DFT results

[DFT (LDA)] Ruddlesden-Popper-type Ca3Zr2O7, (001) film at 0% biaxial strain, space group Cmc21, the ideal Ruddlesden-Popper cell's axes a ≤ b (remark: the same calculation in PBEsol on the r2SCAN+rVV10 structure missed its lab check): optical permittivity along a = 4.42, optical permittivity along b = 4.42, optical permittivity along c = 4.30
[DFT-r2SCAN] Pca2₁ HfO2 with 3.12% Ba on cation sites, compensated by vacancies on 1.56% of O sites, stress-free, single Hf31BaO63 special quasirandom structure, collective polarization reversal through the nonpolar tetragonal intermediate (remark: not checked against measurements): switching barrier = 81.6 meV per formula unit, energy of the reversed state relative to the start, with the dopants left in place = 50.0 meV per formula unit, spontaneous polarization (half the charge switched along c) = 46.7 μC/cm²
[HSE06 on r²SCAN geometries] amorphous gallium zinc oxide with an atomic Ga:Zn ratio of 2:1, Ga atom (bonded to 4 O; 3.23 Å from the defect) at an O vacancy holding two H (charge +2; as one H on metal and a hydroxyl; the missing O was bonded to 3 Ga; nearest metals Ga at 1.6 Å, Ga at 2.0 Å, Ga at 2.3 Å, Zn at 3.1 Å and Ga at 3.2 Å) (remark: such values missed their lab check; a learned potential made the glass): quadrupole coupling C_Q of ⁷¹Ga = 16.7 MHz
[RPBE//rev-vdW-DF2] the reaction Al(CH3CH(CH2)CH3)2* + RhF6* → Al(CH3CH(CH2)CH3)2F* + RhF5* on Al/Rh-terminated RhAl(110) (remark: a lower minimum lies just before the saddle; further bonds break past the saddle; the top lies below the separated reactants or products): activation barrier from the separately adsorbed reactants = -1.00 eV
[transition-state theory on ωB97M-V//r²SCAN+rVV10] 4H-SiC(0001) surface with one OH group bonded to each topmost Si, butanethiol adsorbed, supercell area 0.98 nm², p_gas = 10 Pa (remark: not checked against measurements; on the hexagonally stacked one of this polytype's two terraces): log10 of the equilibrium fractional coverage by the intact molecule, ignoring reactions (250 °C) = -8.4
[RPBE//rev-vdW-DF2] Al(N(CH3)2)Br2/Al3Sc(111) (Al/Sc-terminated) (remark: the same calculation in rev-vdW-DF2 missed its lab check): adsorption energy (negative if bound) = -0.80 eV, formation energy (against Al(s), HBr(g), CH4(g), NH3(g) and H2(g)) = -0.78 eV
[DFT-r2SCAN] monoclinic Ga2O3, C_{i}, spin state with total moment 1 μB for defect charge +1 and 0 μB for defect charge 0, metastable form of the defect at charge +1 (remark: one charge is never the lowest (negative U); the host also self-traps holes; such values missed their lab check): emission width at 0 K (hole capture at charge 0) = 0.53 eV
[PBEsol ΔSCF on r²SCAN+rVV10 geometries] Si-terminated bare CoSi2(111) surface (outermost trilayer Si-Co-Si), O atom (bonded to C, and to Si of the surface; one of 2 alike) of intact adsorbed CO2, areal coverage of 0.91 per square nanometer (remark: its lab check passed, but had no case like this): core-level O 1s binding energy (from the Fermi level, calibrated to one measured line) = 531.74 eV
[r²SCAN+rVV10] tetragonal (P42/nmc) ZrO2 with Sr on 6.25% of the cation sites and compensating vacancies on 3.12% of the O sites, with the dopants filling adjacent cation planes in turn, normal to the polar phase's c axis, stress-free, Zr30Sr2O62 cell (remark: the tetragonal cell is distorted, and is tetragonal only on average): mean Born effective charge of Sr = 2.60 e, mean Born effective charge of Zr = 5.40 e, mean Born effective charge of O = -2.70 e
[RPBE//r²SCAN+rVV10] hydroxylated monoclinic HfO2 (001) slab, 7.6 bridging OH per nm², 1.9 OH per nm² replaced by Cl, lateral cell area of 1.05 nm²: shift of the vacuum level from the unmodified surface (against the potential deep in the slab) = 0.27 eV
[PBE0-D3(BJ) on r²SCAN+rVV10 geometries] methyl-terminated OSG (SiCOH) with Me/Si ≈ 0.67 (Si27C18O45H54 cell), one Cl2 molecule (remark: not checked against measurements; the glass is a bond-switching model; for the intact gas, which may also react with the glass; in some cells a lower path may be missing, or the top is approximate, as no saddle converged, or what the saddle joins is unconfirmed): barrier to permeation (highest point of the easiest path through the glass, relative to the free gas, median over 5 cells) = 0.38 eV, barrier to diffusion (highest point of the easiest path through the glass, relative to the lowest site, median over 5 cells) = 0.79 eV
[binary-encounter-Bethe (BEB) theory on Hartree-Fock orbitals with an ωB97M-V threshold] gaseous CrOF4, name: tetrafluorooxochromium (remark: not checked against measurements; its ionization threshold is unsure; Hartree-Fock's electronic state may differ from DFT's): electron-impact ionization rate coefficient (Maxwellian electrons, kT = 2 eV) = 1.4e-17 m³/s, electron-impact ionization rate coefficient (Maxwellian electrons, kT = 3 eV) = 2.4e-16 m³/s, electron-impact ionization rate coefficient (Maxwellian electrons, kT = 5 eV) = 3.1e-15 m³/s, electron-impact ionization rate coefficient (Maxwellian electrons, kT = 10 eV) = 2.7e-14 m³/s
[r²SCAN+rVV10] rutile polymorph of TiO2, (111) layer strained 50% of the way to a lattice match with WO2, symmetry C2/c, ideal rutile parent-cell axes, a ≤ b (remark: not checked against measurements): lattice constant a = 4.664 Å, lattice constant b = 4.664 Å, lattice constant c = 2.936 Å, volume per formula unit = 31.91 Å³, largest deviation of a cell angle from 90° = 1.8 degrees
[LC-ωPBE-D3(BJ)/SMD//B3LYP-D4 with no outer waters and a literature proton hydration energy] reaction [Cr(C3H4N2)(H2O)5]³⁺ ⇌ [Cr(C3H4N2)(OH)(H2O)4]²⁺ + H⁺ in aqueous solution, ligand, in any protonation state: imidazole (remark: the same calculation in ωB97M-V/SMD missed its lab check; the method's mean absolute error on like measurements is 4.1 log units): pKa at 25 °C = -1.6
[r²SCAN + Landauer transport] F in an interstitial site of the Σ3 (111)[1-10] symmetric tilt boundary of CsCl-type NiAl, solute coverage of 7.04 nm⁻² (remark: this method missed its lab check on pure metals' clean boundaries; the solute changed the boundary's structure; may not be converged): specific resistance added to the clean boundary's = 1.01 fΩ m², specific resistance = 1.71 fΩ m², mean electron reflection probability = 64.8 %, Landauer conductance per area = 0.3798 ×10¹⁵ S/m²
[RPBE on rescaled rev-vdW-DF2 geometries] H absorbed interstitially just under the Si-terminated IrSi(011) surface, axes b < a < c, 1.3 H atoms/nm², most stable site up to 2.15 Å deep (remark: the same calculation in rev-vdW-DF2 missed its lab check on pure metals): absorption energy (H taken from gaseous ½ H2, negative if exothermic) = 0.74 eV, energy relative to H on the surface = 1.05 eV
[DFT (LDA)] perovskite SrTiO3 with 5 Zr for Ti in 8 formula units, one quasi-random cell, stress-free, space group P1 (remark: not checked against measurements): calculated band gap = 2.69 eV
[r²SCAN on HSE06 geometries] wurtzite GaN (P63mc), O_{i}, charge -1, spin 1/2, about Cs symmetry, nucleus: N with 4 Ga at 1.91 to 2.00 Å, 2.55 Å from the atom with the most spin (remark: this charge is never the stable one): quadrupole coupling eQVzz/h of ¹⁴N = -0.53 MHz, net spin on the atom (in its Voronoi cell) = 0.096 electrons
[harmonic transition-state theory on r²SCAN+rVV10//rev-vdW-DF2] the reaction CoI2* → CoI* + I* on Co/Si-terminated CoSi(100) (remark: the same calculation in rev-vdW-DF2 missed its lab check on barriers; the energy of spin polarization is rev-vdW-DF2's; the slab's lower magnetic state isn't used): log10 of the forward rate constant in s⁻¹ (200 °C) = 3.5, log10 of the forward rate constant in s⁻¹ (300 °C) = 5.1, log10 of the forward rate constant in s⁻¹ (400 °C) = 6.2, log10 of the backward rate constant in s⁻¹ (300 °C, per site at unit coverages) = 11.0
[r²SCAN+rVV10] NO adsorbed on AlN(0001), with NH2 on three in four of the top Al atoms and NH3 on the rest, coverage 1.00 per nm², intact (remark: the slab has an unscreened polarization field): shortest hydrogen bond (N-H···N, from the surface's H to the acceptor) = 2.39 Å, largest change in N-O bond length on adsorption = 0.010 Å
[PBEsol + Landauer transport] Σ53 (720)[001] symmetric tilt grain boundary in fcc Ir (remark: the same calculation in r2SCAN missed its lab check): specific resistance = 0.801 fΩ m², mean electron reflection probability = 62.2 %, Landauer conductance per area = 0.7763 ×10¹⁵ S/m²
[r²SCAN-D4//ωB97X-D3(BJ)] gas-phase dissociative ionization e⁻ + SnMe3Et → SnMe2Et + CH3⁺ + 2 e⁻ (remark: not checked against measurements): thermochemical threshold energy at 0 K = 12.83 eV
[ωB97M-V/C-PCM//B3LYP-D4] aqueous-phase rupture of the Sn–O linkage in Sn(OH)3-OSn(OH)3, a cluster mimicking SnO2, by a pair of HF molecules, microsolvated by 3 additional H2O, c(preassociated etchant) = 1 mol/L, entering ligand first adds to the metal center (remark: this method missed its lab check; includes the metal's uptake of water; the metal may hold too few waters; forms with a further bridge, which can be much lower, were left out): Gibbs energy of the reactant complex relative to the separated reactants (25 °C) = -81.2 kJ/mol, Gibbs energy of the first transition state relative to the separated reactants (Sn-F forms and H transfer, 25 °C) = -75.9 kJ/mol, Gibbs energy of the first intermediate relative to the separated reactants (with the bond whole and a new group other than water on the metal, 25 °C) = -143.6 kJ/mol, Gibbs energy of the second transition state relative to the separated reactants (Sn-F forms and H transfer, 25 °C) = -103.9 kJ/mol, Gibbs energy of the second intermediate relative to the separated reactants (with the bond whole and a new group other than water on the metal, 25 °C) = -175.2 kJ/mol, Gibbs energy of the third transition state relative to the separated reactants (Sn-O breaks, 25 °C) = -100.5 kJ/mol
[ωB97M-V//ωB97X-D3(BJ)] Br-loss channel forming CClBr⁻ in DEA to gaseous CClBr2 (remark: not checked against measurements): thermochemical threshold energy at 0 K = 0.46 eV
[transition-state theory on optB88-vdW//r²SCAN+rVV10] a-Si3N4 surface bearing 4.3 NH2 groups and 4.3 NH groups per nm², reaction N-H* + Ru(tmm)(CO)3 → N-Ru(CO)3(tmm·H)* (Ru(tmm)(CO)3 = tricarbonyl(trimethylenemethane)ruthenium) at a full inhibitor layer of 2,2,6,6-tetramethyl-3,5-heptanedione (enol) (bound by Hthd + NH2* → C11H19O2* + NH3; 1.7 per nm²), supercell area 1.16 nm², p_gas = 10 Pa (remark: not checked against measurements; from a constrained structure, not a true saddle; its edge-sharing tetrahedra may be unusually reactive; one patch of a glass that a learned potential made; the slab has a lower form; with estimated vibrations): log10 of the rate constant of the reaction from the adsorbed state in s⁻¹ (250 °C) = -28.8
[PBE0-D3(BJ)] the gas-phase reaction YCp2(NEtMe) → YCp2 + NEtMe: Y-N distance to the leaving ligand in the reactant = 2.180 Å, total Wiberg-Mayer bond order to the leaving ligand = 0.90, relaxed force constant of the bond that breaks = 210 N/m, Bader charge on the leaving ligand in the reactant = -0.68 e, electronic dissociation energy to unrelaxed fragments = 356 kJ/mol
[r²SCAN+rVV10//rev-vdW-DF2] CH3CH(CH3)CH2CH(CH3)CH3(a) → CH3CH(CH3)CH2C(CH3)CH3(a) + H(a) on the Ru(0001) facet (remark: not checked against measurements): reaction energy (each species adsorbed separately) = -0.08 eV
[DD-PBE0] one excess H2O in molecular or dissociated (2 OH) form in a-InGaZnO (In/Ga/Zn = 2/1/3), mean over sites beside voids, Fermi level at the conduction band minimum, against water vapour (remark: a learned potential made the glass; not checked against measurements, and a related check on crystals missed; without dispersion): formation energy (charge 0, as two hydroxyls) = -1.00 eV, formation energy (charge 0, as a whole molecule) = -0.19 eV
[PBEsol ΔSCF on r²SCAN+rVV10 geometries] pristine TiN (100) facet, Cl atom (in Cl3Si; bonded to Si, and to Ti of the surface; one of 2 alike) of reacted SiCl4 (split into Cl3Si (on Ti) and Cl (on Ti)), areal coverage of 0.86 per square nanometer (remark: its lab check passed, but had no case like this; other products may be lower): core-level Cl 2p3/2 binding energy (from the Fermi level, calibrated to one measured line) = 199.68 eV
[ωB97M-V/SMD//B3LYP-D4] acetic acid-assisted cleavage of the Si-Si bond in the Si model cluster SiH(SiH3)2-SiH3 by HF in water, associative mechanism, 3 additional explicit waters, preformed etchant complex at 1 mol/L (remark: this method missed its lab check): Gibbs energy barrier at 25 °C (largest rise from the reactants or any minimum reached first) = 124.5 kJ/mol, log10 of the Eyring rate per bond in s⁻¹ (25 °C, 1 mol/L of preassociated etchant) = -9.0
[LAK on r²SCAN geometries] amorphous indium zinc oxide with an atomic In:Zn ratio of 1:3, O atom (bonded to 1 In and 3 Zn; 2.82 Å from the defect) at an O vacancy holding two H (charge +2; as one H on metal and a hydroxyl; the missing O was bonded to 1 In and 3 Zn; nearest metals Zn at 2.0 Å, Zn at 2.3 Å, Zn at 2.4 Å, In at 2.4 Å and Zn at 3.2 Å) (remark: such values missed their lab check; a learned potential made the glass): quadrupole coupling C_Q of ¹⁷O = 1.44 MHz
[r²SCAN+rVV10] wurtzite Al0.67Sc0.33N alloyed with Lu at 12.5% of the cation sites, zero stress, one Al26Sc16Lu6N48 special quasirandom structure (SQS): static permittivity perpendicular to c (at fixed strain) = 9.98, static permittivity along c (at fixed strain) = 14.87